HSE06 gives He migration by the interstitial mechanism in CuAu-I ordered InGaAs2 (P-4m2) (an ordered alloy, path: the lowest for long-range travel within one plane, charge 0) (remark: a rival form or path lies close; not checked against measurements) a lowest principal value of the saddle's elastic dipole less the ground state's orientation average (positive if it expands the crystal) of -1.7 eV, a middle principal value of the saddle's elastic dipole less the ground state's orientation average (positive if it expands the crystal) of 1.9 eV and a highest principal value of the saddle's elastic dipole less the ground state's orientation average (positive if it expands the crystal) of 2.4 eV.
HSE06 gives oxygen-vacancy-assisted migration of oxygen-site nitrogen in theta-Al₂O₃ (C2/m, #12) (path: the lowest for long-range travel along one line, charge -1) (remark: a rival form or path lies close; not checked against measurements) a lowest principal value of the saddle's elastic dipole less the ground state's orientation average (positive if it expands the crystal) of -3.4 eV, a middle principal value of the saddle's elastic dipole less the ground state's orientation average (positive if it expands the crystal) of 0.8 eV and a highest principal value of the saddle's elastic dipole less the ground state's orientation average (positive if it expands the crystal) of 12.3 eV.